DFT results

Formula; System; Theory; Remark; Reactant Ead (negative for exothermic adsorption) [eV]; ΔE_rxn (separated reactants → separated products) [eV]; Energy of the adsorbed products relative to the separated reactants, prior to desorption [eV]; Energy of desorption of the volatile reaction product [eV]
α-cristobalite SiO₂(101) with a single-silanol density of 4.9 nm⁻²; "reaction O-AlH2(NMe3)* + NH3 → O-AlH(NH2)(NMe3)* + H2 (co-reactant's ligand exchange; following O-H* + AlH3(NMe3) → O-AlH2(NMe3)* + H2; the grafted Al is bonded to one O of the surface), cell area 1.63 nm²"; RPBE//r²SCAN+rVV10; not checked against measurements; -0.21; -0.61; -0.58; -0.04